compound  symmetry  case  theory  remark  surface energy σ [J/m2]
spinel LiTi₂O₄ (111) surface  Fd3̄m  -  r²SCAN  -  1.2
Be₇SnTe₈ (112̄1) surface  P3m1  -  r²SCAN+rVV10  -  0.5
SrIrO₃ (010) surface  Cmcm  -  r²SCAN  -  1.5
MgCuP (111) surface  F4̄3m  -  r²SCAN  may be polar  0.8
δ-MoN (202̄1) surface  P6₃mc  -  r²SCAN  -  2.4
LiIn₂GaF₆ (111) surface  Fm3̄m  -  r²SCAN  -  0.1
Ta5W4B2  Pmmn  (001) surface  r²SCAN  -  4.3
Li₅Te₄I (101) surface  I4/mmm  -  r²SCAN+rVV10  perhaps lowered by a distortion  0.1
Ge₅Te₆ (111) surface  Cc  -  r²SCAN  may be polar  0.2
HoScHg (210) surface  Pnma  -  PBEsol  -  1.3
ZnGa2SnN4  P-42m  (111) surface  r²SCAN  may be polar  1.9
NbSiSe (001) surface  P4/nmm  -  r²SCAN  -  0.1